Computed values

With DFT-PBEsol, we obtain for AgAuNi10 (C2/m) an Au–neighbour distance averaged over the 12 closest atoms of 2.567 Å and an Ag–neighbour distance averaged over the 12 closest atoms of 2.568 Å.

With optB86b-vdW, we obtain for Ba4H4At3I (I4mm) a conduction-band effective mass of 0.48 m0.

With DFT-PBEsol, we obtain for cubic GeMo7 (Pm-3) a cell volume per atom of 15.2 A^3/atom.

Calculations on hexagonal B6HfV2 (P6/mmm) with DFT-HSE06 yield a bulk modulus of 286 GPa.